Computed values

rev-vdW-DF2//r2SCAN+rVV10 run on bare W(110), reaction Mo(CO)6 → Mo(CO)5* + CO* at a full inhibitor layer of benzaldehyde (bound by benzaldehyde → C7H5O* + ½ H2; 2.0 per nm²), less one molecule per cell,, 1.48 nm² cell (remark: not checked against measurements) finished: reaction energy before product desorption, relative to the separated reactants = -5.29 eV
rev-vdW-DF2 run on the reaction BH2OH* → BHOH* + H* on Mo(111) (remark: not checked against measurements) finished: surface reaction energy ΔE, each adsorbate in its own cell = -0.21 eV
rev-vdW-DF2 run on the reaction RuO(EtCp)* → Ru(EtCp)* + O* on Ru(10-11) (remark: this method puts whole depositions too far uphill) finished: surface reaction energy ΔE, each adsorbate in its own cell = -0.52 eV
r2SCAN+rVV10 run on non-crystalline SiO2, reaction Si-O + HCl → Si-Cl + H-O of one molecule with one Si-O bond, site-averaged over 3 representative bonds (remark: this method missed its lab check on reaction energies; a learned potential made the glass; at some sites the attacked bond doesn't fully break) finished: ΔrE relative to the infinitely separated molecule and glass, negative if exoergic = 1.13 eV
r2SCAN+rVV10//rev-vdW-DF2 run on the reaction CH3OH* → CH2OH* + H* on Rh(111) precovered with 3.0 CH2CHCH2 per nm², 1.01 nm² cell (remark: not checked against measurements; the slab's lower magnetic state isn't used) finished: surface reaction energy ΔE, each adsorbate in its own cell = -0.26 eV
optB88-vdW//r2SCAN+rVV10 run on bare TiN(100) slab, reaction RuO4 → RuO3* + O* at a full inhibitor layer of 1,2,4-triazole (bound by triazole → C2H2N3* + ½ H2; 5.6 per nm²), surface cell area 1.78 nm² (remark: not checked against measurements) finished: reaction energy before product desorption, relative to the separated reactants = -1.23 eV
RPBE//rev-vdW-DF2 run on step in which adsorbed IrCl3 and adsorbed H react to give adsorbed IrCl2 and adsorbed HCl on Ir(111) (remark: this method puts whole depositions too far uphill; a bond is so stretched that an adsorbate may be little more than its pieces) finished: surface reaction energy ΔE, each adsorbate in its own cell = 0.73 eV
rev-vdW-DF2 run on loss of one Br atom from adsorbed SiBrCl2 to the surface, forming SiCl2* and Br*, on Si-terminated TiSi2 (C54) (111) (remark: not checked against measurements) finished: surface reaction energy ΔE, each adsorbate in its own cell = -0.04 eV
r2SCAN+rVV10//rev-vdW-DF2 run on surface reaction cyclo[CH(SiI2)CHCHCHCH](ads) → Cp(ads) + SiI2(ads) on tetragonal MoSi2(112) with Si termination (remark: not checked against measurements; the surface itself rearranges; a pose with a barely broken bond is lower) finished: surface reaction energy ΔE, each adsorbate in its own cell = 0.60 eV
rev-vdW-DF2 run on scission of HCO* into CO* and H* on γ-TiAl(110) terminated by Al (remark: not checked against measurements) finished: surface reaction energy ΔE, each adsorbate in its own cell = -0.16 eV